Calculated properties

## SrVF6 (P-1)
r²SCAN+U results
convex hull distance ΔE_hull: 0.0 meV atom⁻¹
theoretical density: 4.19 g/cm³

## Sn2TeAt2 (R-3m), T = 300 K
r²SCAN+rVV10 results
median free path of the heat carriers: 16 nm
median speed of heat-carrying phonons: 1.3 km s⁻¹
median phonon lifetime (heat-carrying modes): 14 ps